First-principles data

At the r2SCAN level, Y2Ni3PdGa4 (P-4m2) shows a modulus of rigidity (G) of 38.0 GPa, a Young's modulus of elasticity of 103 GPa, a transverse contraction ratio of 0.36, a crystal density of 7.46 g/cm³, a bulk modulus B of 122 GPa and an elastic anisotropy index Aᵁ of 0.81.
At the HSE06 level, Fe2SbCl8 (C2/m) shows a calculated min. direct gap of 0.45 eV and a calculated band gap with SOC of 0.40 eV.